Formula, Symmetry, System, Functional, mid-gap defect formation energy in the most favourable chemical-potential limit [eV]
Ti3O3N2, Cmc2_1, aluminum on the titanium site, "the study of a defect (r2SCAN, against HSE06's band edges)", 1.65
La2Pt2O5, P4_2/m, nitrogen on the oxygen site, "the study of a defect (r2SCAN, against HSE06's band edges)", 2.58
Zn3BeTe4, P3m1, interstitial hydrogen atom, "the study of a defect (r2SCAN+rVV10, against HSE06's band edges)", 0.91
Sb2TeSe2, R3m, interstitial H, "the study of a defect (r2SCAN+rVV10, against HSE06's band edges)", 1.34
TeSe2, C2, interstitial H, "the study of a defect (r2SCAN+rVV10, against HSE06's band edges)", 1.55
CuBe2AlTe4, Pmn2_1, interstitial hydrogen atom, "the study of a defect (r2SCAN+rVV10, against HSE06's band edges)", 1.35
cubic spinel zinc gallium oxide, -, cobalt on the zinc site, "the study of a defect (r2SCAN, against HSE06's band edges)", -0.08
ThPI, R-3m, tellurium on the iodine site, "the study of a defect (r2SCAN+rVV10, against HSE06's band edges)", 0.36